{"compound": "NiSnF6", "space_group": "R-3", "system": "-3% uniaxial strain along [0001]", "method": "HSE06", "magnetic moment [μB per atom]": 0.2}
{"compound": "KSnH", "space_group": "No. 40", "system": "-2% (001) biaxial strain", "method": "N12-SX", "calculated band gap [eV]": 0.9}